Sc₄IrPt₂Zn (space group No. 166) | r²SCAN | average volume per atom: 17.6 Å³/atom
In₄BiAs₂Sb (space group No. 115) | HSE (remark: doubtful: it includes the strain energy of another functional's geometry) | heat of formation: -0.22 eV per atom